First-principles data

At the r2SCAN+D3(BJ) level, orthorhombic K<sub>2</sub>Li<sub>2</sub>TeS [No. 74] (remark: doubtful: it includes the strain energy of another functional's geometry) shows a mixing enthalpy with respect to P4/nmm KLiTe and P4/nmm KLiS of 33.39 meV/atom.